Simulation summary

| formula | symmetry | system | theory | remark | result |
|---|---|---|---|---|---|
| neutral Ti atom interacting with a neutral Pt atom in vacuum | - | lowest-energy spin-unrestricted solution found | scalar-relativistic r2SCAN | - | expectation value of the total spin-squared operator S² at r = 0.7 Å 2.02; expectation value of the total spin-squared operator S² at r = 0.8 Å 2.02; expectation value of the total spin-squared operator S² at r = 0.9 Å 2.02; expectation value of the total spin-squared operator S² at r = 1 Å 2.02; expectation value of the total spin-squared operator S² at r = 1.1 Å 2.02; expectation value of the total spin-squared operator S² at r = 1.2 Å 2.02 |
| gas-phase dissociative ionization e⁻ + SiH3(OtBu) → SiH3⁺ + OtBu + 2 e⁻ | - | - | ωB97M-V//ωB97X-D3(BJ) | not checked against measurements | 0 K thermochemical threshold energy 12.73 eV |
| breakdown of Ti(NH₃)Br already adsorbed on N/Ti-terminated TiN(100) into TiBr* and NH₃* | - | - | harmonic transition-state theory on rev-vdW-DF2 | this method missed its lab check on barriers | log10 of the forward rate constant in s⁻¹ at 200 °C 6.7; log10 of the forward rate constant in s⁻¹ at 300 °C 7.7; log10 of the forward rate constant in s⁻¹ at 400 °C 8.4 |
| gas-phase dissociation chd → C6H7 (SMILES [CH]1C=CC=CC1) + H | - | parent molecule: 1,3-cyclohexadiene | CCSD(T)//ωB97X-D3(BJ) | not checked against measurements | BDE at 0 K 3.23 eV |
| electron-induced heterolytic cleavage GaH₂(NH₃) → GaH(NH₃)⁺ + H⁻ in the gas phase | - | - | CCSD(T)//ωB97X-D3(BJ) | not checked against measurements | 0 K thermochemical threshold energy 8.30 eV |
| AlEt3 adsorbed on bare Cu2O(111) | - | coverage 0.81 per nm², reacted: split into AlC4H10 (on Cu and O) and C2H5O (with O from the surface, unbound), 1 Al-C bond opened | HSE06-D3//r2SCAN+rVV10 | not checked against measurements; counts from the monomer, though the vapour can be largely dimers; the surface is metastable, as it has a lower form; other products may be lower | reactive adsorption energy relative to the gas-phase molecule (negative = exothermic) -4.71 eV |
| the reactant complex of the gas-phase ligand exchange IrF6 + AlH(CH3)2 → IrHF5 + Al(CH3)2F | - | quartet | ωB97X-D3(BJ) | - | entropy change from the isolated reactants at 298 K and 1 bar -133.3 J/(mol K); additional inter-reactant F–Al bond distance 1.92 Å; F-Al Mayer bond order (extra bond between the reactants) 0.48; Hirshfeld group charge Q of the atoms originating from the first reactant -0.21 e; fragment spin population of reactant 1 2.01 |
| ordered Hf₀.₅Zr₀.₅O₂ | P2₁ | Au replacing Zr, alloy with ordered site occupancies | DFT-r2SCAN | the spin is unsure | number of unpaired electrons in the +1 charge state 0.0; number of unpaired electrons in the 0 charge state 1; number of unpaired electrons in the -1 charge state 0.0; number of unpaired electrons in the -2 charge state 1; number of unpaired electrons in the -3 charge state 0.0; Au local moment for q = 0 (PAW sphere) 0.31 μB |
| amorphous InGaZnO4 | - | O atom (bonded to 1 Ga and 3 Zn at 1.87 to 2.15 Å), defect-free, quenched sample 2 | DFT-r2SCAN | such values missed their lab check; a learned potential made the glass | electric quadrupole coupling constant C_Q of the O-17 nucleus 2.59 MHz; quadrupolar asymmetry 0.87 |
| Ge (germanium) | - | complex of a H interstitial defect and a substitutional C dopant, M_tot = 1 μ_B at q = 0, M_tot = 0 μ_B at q = -1, metastable state at q = 0 | DFT-HSE06 | it has rearranged away from the named sites; such values missed their lab check | effective vibrational quantum ħΩ at charge 0 along the generalized coordinate Q between charge states 0 and -1 12 meV; Franck–Condon shift dFC in charge state -1, from the geometry of charge state 0 0.35 eV; S (q = -1, from the q = 0 geometry) 24; effective vibrational quantum ħΩ at charge -1 along the generalized coordinate Q between charge states 0 and -1 15 meV; emission FWHM at 0 K for electron capture in charge state 0 0.17 eV |
| one adsorbed Cu atom at a step along the close-packed direction of Cu(100) with an alternating Cu–Mn edge | - | - | RPBE | the same calculation in r2SCAN+rVV10 missed its lab check on barriers; the added element's arrangement is assumed | hop barrier on the terrace at the top of the step 0.519 eV; energy barrier for hops parallel to the step, at its lower edge 0.319 eV; energy barrier for an adatom at the upper step edge to hop down to the lower terrace 0.588 eV; EES (hopping), descent saddle relative to terrace saddle 0.044 eV; energy barrier for an adatom at the upper step edge to descend by exchange with a step-edge atom 0.427 eV; Ehrlich–Schwoebel barrier for exchange (step-descent saddle energy minus terrace saddle energy) -0.117 eV |
| CH₂CH* → C₂H₂* + H* on Ni(111) | - | - | RPBE//rev-vdW-DF2 | not checked against measurements | ΔE of reaction with adsorbates at infinite separation -0.53 eV |